{"compound": "Nb6/Ir(111)", "system": "lowest form found, unreacted with the surface", "method": "RPBE", "remark": "the same calculation in r2SCAN+rVV10 missed its lab check", "average adatom–adatom binding energy per atom of the cluster, isolated-adatom reference (positive = attractive) [eV]": -0.32, "ΔE for detaching one adatom to infinite separation on the surface [eV]": -0.30, "formation energy per metal atom (reference: bulk metal) [eV]": 0.13, "Eb = (E_slab + n E_atom − E_cluster/slab)/n [eV]": 6.25, "splitting energy into 4-atom + 2-atom adsorbed clusters [eV]": -0.05, "splitting energy into 3-atom + 3-atom adsorbed clusters [eV]": 0.02}
{"compound": "In_3/SiO2(101) (α-cristobalite, 2.4 OSiMe3 nm⁻², 2.4 OH nm⁻²)", "system": "lowest form found, unreacted with the surface", "method": "GGA-PBEsol", "remark": "the same calculation in r2SCAN+rVV10 missed its lab check; an atom lies within the surface; may include a change of the surface itself", "average adatom–adatom binding energy per atom of the cluster, isolated-adatom reference (positive = attractive) [eV]": 0.67, "ΔE for detaching one adatom to infinite separation on the surface [eV]": 1.28}